Crystal; System; Method; Remark; Result
Si at the [1-10] Σ11 (113) symmetric tilt grain boundary in bcc W; solute coverage of one atom per 1.00 nm²; PBEsol; only its sign in r2SCAN was checked against measurements; effect of solute on work of separation, per solute atom, Rice-Wang (positive = cohesion-enhancing, negative = embrittling), ground-state solute site on either fracture surface -0.80 eV
interstitial H at the coincidence heterointerface joining Al-terminated θ-phase CuAl2(001) to Ta-terminated WC-structured TaN(0001); 1.08 nm² of interface per solute atom, surface cell ratio 3:15, relative rotation 15°, residual TaN strain 0.1% / -3.7%; r²SCAN; "this method missed its lab check; an idealized interface, with no sites tried inside the TaN; the host has moments that may be an artifact; the conductor would break within itself first; the fracture surfaces are metastable"; "Rice-Wang strengthening energy per solute atom (positive = strengthening, negative = embrittling), solute remaining on the TaN surface -1.46 eV; ΔW_sep (solute on the TaN fracture surface) -0.22 J/m2"
Zr at the coincidence interface of Cu(111) with Al-terminated wurtzite AlN(0001); one solute atom per 0.72 nm², matched at 13:9 surface cells, rotated by 13.9°, AlN strained by -2.2% and -2.2%; r²SCAN; "this method missed its lab check; an idealized interface, with no sites tried inside the AlN; the conductor would break within itself first; includes a transfer of charge that parted faces wouldn't have"; "Rice-Wang strengthening energy per solute atom (positive = strengthening, negative = embrittling), solute remaining on the AlN surface 1.50 eV; ΔW_sep (solute on the AlN fracture surface) 0.33 J/m2"
Co substituting for Ni at the Σ5 (210)[001] symmetric tilt grain boundary in CsCl-type NiAl; one solute atom per 0.73 nm²; RPBE; not checked against measurements; effect of solute on work of separation, per solute atom, Rice-Wang (positive = cohesion-enhancing, negative = embrittling), ground-state solute site on either fracture surface 0.05 eV
Y at the Σ5 (001) twist GB in bcc Mo; solute coverage of one atom per 0.99 nm²; PBEsol; only its sign in r2SCAN was checked against measurements; effect of solute on work of separation, per solute atom, Rice-Wang (positive = cohesion-enhancing, negative = embrittling), ground-state solute site on either fracture surface -2.38 eV
Si at the Σ13 (431) symmetric tilt grain boundary about [-111] in fcc Cu; solute coverage of one atom per 0.98 nm²; RPBE; only its sign in r2SCAN was checked against measurements; effect of solute on work of separation, per solute atom, Rice-Wang (positive = cohesion-enhancing, negative = embrittling), ground-state solute site on either fracture surface 0.04 eV
Ni substituting for Cu at the coincidence interface of Al-terminated θ-CuAl2(001) with O-terminated α-quartz SiO2(0001); 1.08 nm² of interface per solute atom, surface cell ratio 3:5, relative rotation 15°, residual SiO2 strain 3.5% / -0.4%; RPBE; "the same calculation in r2SCAN missed its lab check; an idealized interface, with no sites tried inside the SiO2; the partner has distorted; the conductor would break within itself first; the fracture surfaces are metastable; the bare oxygen-rich face may have a lower form"; Rice-Wang strengthening energy per solute atom (positive = strengthening, negative = embrittling), solute remaining on the CuAl2 surface 0.14 eV
V at the Ru(0001)/β-Si3N4(0001) coincidence interface; 1.58 nm² of interface per solute atom, surface cell ratio 25:3, relative rotation 30°, residual Si3N4 strain 2.6% / 2.6%; r²SCAN; "this method missed its lab check; an idealized interface, with no sites tried inside the Si3N4; the fracture surfaces are metastable; includes a transfer of charge that parted faces wouldn't have"; "Rice-Wang strengthening energy per solute atom (positive = strengthening, negative = embrittling), solute remaining on the Si3N4 surface 0.27 eV; ΔW_sep (solute on the Si3N4 fracture surface) 0.03 J/m2"
Co at the Σ3 (111)[1-10] symmetric tilt grain boundary in fcc Ir; one solute atom per 0.77 nm²; RPBE; only its sign in r2SCAN was checked against measurements; Rice-Wang change in work of separation per solute atom, solute left in its as-cleaved position (negative if embrittling) 0.18 eV
P at the coincidence interface of Ir(111) with two sheets of graphene; 1 solute atom/0.83 nm², supercell matching 13:16 surface cells, rotation θ = 13.9°, ε(graphene) = -0.5%, -0.5%; RPBE+D4; "the same calculation in r2SCAN missed its lab check; an idealized interface, with no sites tried inside the graphene; its dispersion energy is unsure; its electronic state is unsure"; Rice-Wang embrittlement energy per solute atom, signed negative for embrittlers and positive for cohesion enhancers, solute ending up on the Ir fracture surface -1.22 eV
Nb at the Σ11 (113)[1-10] symmetric tilt grain boundary of fcc Rh; solute coverage of one atom per 0.84 nm²; PBEsol; only its sign in r2SCAN was checked against measurements; effect of solute on work of separation, per solute atom, Rice-Wang (positive = cohesion-enhancing, negative = embrittling), ground-state solute site on either fracture surface -0.03 eV
Sn at the coincidence interface of Rh(111) with β-Si3N4(0001); one solute atom per 1.56 nm², matched at 25:3 surface cells, rotated by 30°, Si3N4 strained by 2% and 2%; PBEsol; "the same calculation in r2SCAN missed its lab check; an idealized interface, with no sites tried inside the Si3N4; the fracture surfaces are metastable"; Rice-Wang embrittlement energy per solute atom, signed negative for embrittlers and positive for cohesion enhancers, solute ending up on the Rh fracture surface -0.88 eV
Hf-doped Σ7 (21-30)[0001] symmetric tilt grain boundary of hcp Ru; solute coverage of one atom per 0.61 nm²; r²SCAN; "only its sign was checked against measurements; the host has moments that may be an artifact"; "Rice-Wang change in work of separation per solute atom, solute left in its as-cleaved position (negative if embrittling) 0.66 eV; change in work of separation per unit area (solute left in its as-cleaved position) 0.17 J/m2"
magnesium at the coincidence-lattice interface of ruthenium (0001) with the titanium-terminated (111) face of TiN; 1.01 nm² of interface per solute atom, surface cell ratio 16:13, relative rotation 13.9°, residual TiN strain 0.3% / 0.3%; PBEsol; "the same calculation in r2SCAN missed its lab check; an idealized interface, with no sites tried inside the TiN; the conductor would break within itself first"; Rice-Wang strengthening energy per solute atom (positive = strengthening, negative = embrittling), solute remaining on the TiN surface -0.98 eV
interstitial C at the coincidence interface of B20 CoSi(001) with TiN(001); 0.77 nm² of interface per solute atom, surface cell ratio 4:9, relative rotation 0°, residual TiN strain -2.4% / -2.4%; r²SCAN; "this method missed its lab check; an idealized interface, with no sites tried inside the TiN; r2SCAN probably overstates its magnetism; the host has moments that may be an artifact; the interface was relaxed in a higher electronic state"; "Rice-Wang strengthening energy per solute atom (positive = strengthening, negative = embrittling), solute remaining on the TiN surface 0.90 eV; ΔW_sep (solute on the TiN fracture surface) 0.19 J/m2"
Mn at the coincidence interface of Mo(110) with two sheets of graphene; 1 solute atom/1.12 nm², supercell matching 16:22 surface cells, rotation θ = 6.2°, ε(graphene) = -0.1%, -2.6%; rev-vdW-DF2; "the same calculation in r2SCAN missed its lab check; an idealized interface, with no sites tried inside the graphene"; W_sep(with solute) − W_sep(clean) per solute atom (Rice-Wang, solute on the graphene fracture surface) 3.70 eV